Simulation summary

formula & system & method & remark & distance of the departing oxygen atom from the attacked sodium atom [Å] & distance of the molecule's oxygen atom from the attacked sodium atom [Å] & r(O_mol···H_transferred) [Å] & interatomic distance between the departing O and the migrating H [Å] \\
\hline
amorphous Na2Si2O5 & reaction Na-O + H2O → Na-OH + H-O of one molecule with one Na-O bond, at one 2.48 Å bond picked for a low transition state, with the attacked Na bonded to 4 O, and the leaving O to 1 Si and 3 Na at angles of 96°, 120° and 121° to the bond, with the molecule beside it, before it reacts & r2SCAN+rVV10 & a learned potential made the glass; other bonds change too & 2.56 & 2.74 & 1.02 & 1.53 \\